Calculated properties

Hf4AuC2As [P-6m2] by DFT (r2SCAN) → electron-phonon resistivity at 300 K 41.2 μΩ·cm
Sc<sub>3</sub>Ga [Pm-3m] by DFT (r2SCAN) (remark: doubtful) → electron-phonon resistivity at 300 K 101.6 μΩ·cm